First-principles data

We ran rev-vdW-DF2 with HSE06 band edges on Ge on La's site in hexagonal La2O3 (P-3m1) (with the pure elements as reservoirs) (remark: not checked against measurements) and found that its formation energy with Fermi level in mid gap is 5.42 eV and its most stable charge with Fermi level in mid gap is 1 e.